| Compound | System | Functional | Remark | Result |
|---|---|---|---|---|
| 2H-MoTe₂:Tc (P63/mmc, [Tc] = 5.4×10²⁰ cm⁻³, 4.17% of Mo sites) | bulk vdW solid, neutral dopant array, undoped-host lattice parameters from r2SCAN+rVV10, site point group mm2, SOC off | LAK on r²SCAN+rVV10 geometries | not checked against measurements; another form is close in energy, and other methods may prefer it | calculated mean energy of the majority-spin in-gap impurity band above the valence band maximum 0.39 eV; calculated minimum energy E_min of the impurity-derived majority-spin gap states (vs. VBM) 0.27 eV; calculated in-gap impurity band (IB) upper edge for majority spin (VBM = 0) 0.45 eV; electron filling of the in-gap majority-spin dopant band 100 %; Tc contribution to the majority-spin impurity band in the band gap 22 %; weight of the majority-spin in-gap impurity band on the neighbors of Tc 13 % |
| AlN:Pb (P63mc, [Pb] = 1.3×10²¹ cm⁻³, 2.78% of Al sites) | regularly spaced neutral dopants, constrained to the pristine r2SCAN cell, no SO coupling | r2SCAN | not checked against measurements | calculated mean energy of the majority-spin in-gap impurity band above the valence band maximum 2.68 eV; calculated minimum energy E_min of the impurity-derived majority-spin gap states (vs. VBM) 2.49 eV; calculated in-gap impurity band (IB) upper edge for majority spin (VBM = 0) 2.76 eV; electron filling of the in-gap majority-spin dopant band 100 %; Pb contribution to the majority-spin impurity band in the band gap 34 %; weight of the majority-spin in-gap impurity band on the neighbors of Pb 54 % |